crystal; case; theory; remark; integrated IR absorption intensity per cell, polarised along the surface normal [km/mol]
α-cristobalite SiO2(101) with a single-silanol density of 4.9 nm⁻²; "band of the bend of OH bonded to Si (mixed with the Si-O stretch of OH bonded to Si; motion of the slab's own bonds; one mode per cell) at the reacting site before the step O-H* + Si(nPr)Cl3 → O-SiCl3* + C3H8, 1.6 nm² surface cell"; r²SCAN+rVV10; not checked against measurements; 2.2